Computed values

Task: estimate the SevenNet-0 (machine-learned potential) result for rhombohedral Cd$_{3}$Hg$_{2}$SeTe$_{4}$ (R3m) (-1.6% biaxial strain in the (10-10) plane) (remark: without LO-TO splitting).
Answer: highest-frequency Γ mode without LO–TO splitting 149 cm-1

Task: estimate the DFT-PBEsol result for trigonal Ba$_{2}$SeH$_{2}$ (P-3m1) (remark: without LO-TO splitting).
Answer: highest-frequency Γ mode without LO–TO splitting 739 cm-1

Q: What does rVV10 give for trigonal Ti$_{3}$S$_{3}$SeTe$_{2}$ (P31m) (remark: without LO-TO splitting)?
A: The highest-frequency Γ mode without LO–TO splitting is 336 cm-1.

Task: estimate the DFT-PBEsol result for rhombohedral Ge$_{3}$Pb$_{6}$C (R3m) (remark: without LO-TO splitting).
Answer: highest-frequency Γ mode without LO–TO splitting 452 cm-1

Q: What does hybrid DFT (HSE06) give for tetragonal Na$_{2}$HgSiS$_{4}$ (I-42m) (-3% uniaxial strain along [110]) (remark: without LO-TO splitting)?
A: The highest-frequency Γ mode without LO–TO splitting is 547 cm-1.

Q: What does hybrid DFT (HSE06) give for BaCuAgGeS3Se (P1) (remark: without LO-TO splitting)?
A: The highest-frequency Γ mode without LO–TO splitting is 391 cm-1.

Task: estimate the SevenNet-l3i5 (machine-learned potential) result for In4Co (I4/mmm) (remark: without LO-TO splitting).
Answer: highest-frequency Γ mode without LO–TO splitting 173 cm-1

Q: What does DFT-PBEsol give for trigonal TiNb$_{4}$CN$_{4}$ (P3m1) (remark: without LO-TO splitting)?
A: The highest-frequency Γ mode without LO–TO splitting is 684 cm-1.

Q: What does DFT (r2SCAN) give for Rb2LaScS4 (P-3m1) (remark: without LO-TO splitting)?
A: The highest-frequency Γ mode without LO–TO splitting is 316 cm-1.

Q: What does PET-OMAD-S (machine-learned potential) give for tetragonal niobium trialuminide (P4/mmm) (remark: without LO-TO splitting)?
A: The highest-frequency Γ mode without LO–TO splitting is 328 cm-1.

Q: What does DFT-PBEsol give for Ba3CaSe4 (Cmmm) (remark: without LO-TO splitting)?
A: The highest-frequency Γ mode without LO–TO splitting is 171 cm-1.

Task: estimate the DFT (r2SCAN) result for trigonal In$_{2}$GaSb$_{2}$As (P3m1) (remark: without LO-TO splitting).
Answer: highest-frequency Γ mode without LO–TO splitting 241 cm-1

Task: estimate the DFT-PBEsol result for orthorhombic Ag$_{2}$CuAl$_{3}$ (Cmmm) (on the lattice of Ru2CuAl3) (remark: without LO-TO splitting).
Answer: highest-frequency Γ mode without LO–TO splitting 367 cm-1

Q: What does DFT (LDA) give for monoclinic In$_{2}$AlPSb$_{2}$ (Cm) (remark: without LO-TO splitting)?
A: The highest-frequency Γ mode without LO–TO splitting is 411 cm-1.

Q: What does hybrid DFT (HSE06) give for monoclinic Cd$_{2}$Ge$_{2}$AsP$_{3}$ (C2) (remark: without LO-TO splitting)?
A: The highest-frequency Γ mode without LO–TO splitting is 385 cm-1.

Q: What does PET-MAD-S 1.6 (machine-learned potential) give for alpha-ThSi2-type LaGe2 (I41/amd) (remark: without LO-TO splitting)?
A: The highest-frequency Γ mode without LO–TO splitting is 202 cm-1.